{"compound": "luzonite-type Ga0.75Al0.25As", "system": "lead substituting for aluminum (PbAl), ordered alloy", "method": "r2SCAN with HSE06 band edges", "remark": "such peaks were too low in GaN; this method missed its lab check on levels", "free-to-bound emission peak (radiative hole capture, initial q = 0) [eV]": 1.21}